- Dy3Mn2Co7 in R-3m, (01-12) surface: r2SCAN meta-GGA surface energy 1.76 J/m²
- In7Pt4La3(2 0 -1) slab in #12: r²SCAN+rVV10 surface energy 1.21 J/m²
- Al8Fe4Ca(1 1 1) slab in #139: r2SCAN meta-GGA surface energy 1.65 J/m²
- MnAs2O6 in P-31m, (0001) surface: r²SCAN+rVV10 surface energy 1.15 J/m²
- half-Heusler BiPdY(2 1 0) slab in #216: r²SCAN+rVV10 surface energy 1.35 J/m²
- Ti4Tl2O9(1 0 0) slab in #12: r2SCAN meta-GGA surface energy 0.13 J/m²
- YAlTeO6 in P-31c, (10-10) surface: r2SCAN meta-GGA surface energy 1.42 J/m²
- Fe3Mo3C(1 0 0) slab in #227: r2SCAN meta-GGA surface energy 3.13 J/m²
- Cu2Sc2Si3(0 4 1) slab in #63: r2SCAN meta-GGA surface energy 1.55 J/m²
- Tb3Cu2Ge4 in C2/m, (112) surface: r2SCAN meta-GGA surface energy 1.16 J/m²
- La5B4N9(1 1 1) slab in #57: r2SCAN meta-GGA surface energy 1.28 J/m²
- beta-Si3N4(12-30) slab: r2SCAN meta-GGA surface energy 2.44 J/m² [experiment: Si3N4 (phase not stated): mean surface energy = 1.8 J/m² (clean powder)]